Calculated properties

With MS-PBEl, we obtain for ZrNbTi2V2Ru2 (P-4m2, #115) (remark: doubtful: it includes the strain energy of another functional's geometry) a formation energy per atom of -0.32 eV per atom.
Calculations on NbIrNiAl (P42/mmc) with DFT (PBEsol) yield a formation energy per atom of -0.48 eV per atom.
Calculations on TiCo7 (Fm-3m, #225) with DFT (PBEsol) yield a formation energy per atom of -0.09 eV per atom.
With r2SCAN meta-GGA, we obtain for LaCoGeN (P4/nmm, #129) a formation energy per atom of -0.92 eV per atom.
Calculations on Cu5Ge (C2/m, #12) with MACE-MPA-0 (machine-learned potential) yield a formation energy per atom of -0.01 eV per atom.
Calculations on NbNi (Pmma) with r2SCAN meta-GGA yield a formation energy per atom of -0.13 eV per atom. Experiment gives NbNi (phase not stated) a formation enthalpy of -45.2 kJ/mol.
Calculations on HfGeSe (P4/nmm, #129) with r2SCAN meta-GGA yield a formation energy per atom of -1.05 eV per atom.
With r2SCAN meta-GGA, we obtain for Mg4Pt2GaSn (P-6m2, #187) a formation energy per atom of -0.65 eV per atom.
With MACE-MPA-0 (machine-learned potential), we obtain for Ni3Ag3Ga2 (Pmmm, #47) a formation energy per atom of -0.03 eV per atom.
Calculations on ordered ZrPtSe2.5Te1.5 (P3m1, #156) with rev-vdW-DF2 yield a formation energy per atom of -0.80 eV per atom.
Calculations on SrAg2Al2 (P4/nmm, #129) with OFR2 yield a formation energy per atom of -0.27 eV per atom.
With DFT (PBEsol), we obtain for Sr2Ni3O5 (Cmmm) (remark: doubtful) a formation energy per atom of -1.64 eV per atom.
Calculations on CoCuP (F-43m) with r2SCAN meta-GGA yield a formation energy per atom of -0.17 eV per atom.
Calculations on VPdPt (Fmm2, #42) with PET-OMat-S (machine-learned potential) yield a formation energy per atom of -0.43 eV per atom.
Calculations on Hf2Co2Ag (P4/mbm, #127) with r²SCAN+rVV10 yield a formation energy per atom of -0.16 eV per atom.
With SCAN+rVV10, we obtain for Hf3CrN4 (R-3m, #166) (remark: doubtful: it includes the strain energy of another functional's geometry) a formation energy per atom of -1.71 eV per atom.
With rev-vdW-DF2, we obtain for Ni2Al3 (I4/mmm, #139) a formation energy per atom of -0.52 eV per atom. Experiment gives Ni2Al3 (δ, P-3m1) a formation enthalpy of -283 kJ/mol (298 K).
With DFT (PBEsol), we obtain for Hf2VCr2N5 (R3m) (remark: doubtful) a formation energy per atom of -1.23 eV per atom.
With r2SCAN meta-GGA, we obtain for Ti3Mo2 (R-3m, #166) a formation energy per atom of -0.11 eV per atom.
Calculations on SnSi2O6 (C222, #21) (P2 configuration, 33% heteroatomic pairs) with SCAN (remark: doubtful: it includes the strain energy of another functional's geometry) yield a formation energy per atom of -2.49 eV per atom.
With r²SCAN+SOC, we obtain for Mo4ZrN4 (I4/m) a formation energy per atom of -0.58 eV per atom.
With rSCAN, we obtain for Sc2RuAlO6 (R-3, #148) (remark: doubtful: it includes the strain energy of another functional's geometry) a formation energy per atom of -2.93 eV per atom.
With DFT-LDA, we obtain for Ta3TiV2Pt2 (I4mm, #107) (remark: doubtful: it includes the strain energy of another functional's geometry) a formation energy per atom of -0.36 eV per atom.
Calculations on MgTaRuAu (F-43m, #216) with vdW-DF3-opt2 yield a formation energy per atom of -0.12 eV per atom.
With RPA@r²SCAN, we obtain for HfTa2N (P4/nmm, #129) (remark: doubtful: it includes the strain energy of another functional's geometry) a formation energy per atom of -0.85 eV per atom.
Calculations on Hf4BC3 (Pm-3m, #221) with SevenNet-0 (machine-learned potential) yield a formation energy per atom of -0.82 eV per atom.
With HSE06 hybrid DFT, we obtain for ScHfGa4 (F-43m, #216) (remark: doubtful: it includes the strain energy of another functional's geometry) a formation energy per atom of -0.48 eV per atom.
Calculations on ordered Ga0.75Al0.25P0.25As0.75 (P3m1, #156) with MS2 (remark: doubtful: it includes the strain energy of another functional's geometry) yield a formation energy per atom of -0.41 eV per atom.
With DFT (PBEsol), we obtain for VRuCoAl (P4mm, #99) a formation energy per atom of -0.46 eV per atom.
With PET-MAD-S 1.6 (machine-learned potential), we obtain for Ag2Pt2Ga (Immm) a formation energy per atom of -0.21 eV per atom.
Calculations on Sc3Te4 (C2/m, #12) with DFT-LDA yield a formation energy per atom of -1.31 eV per atom.
With DFT (PBEsol), we obtain for ordered MnSe0.2Te0.8 (I-4m2, #119) (moments aligned ferromagnetically) a formation energy per atom of 0.10 eV per atom.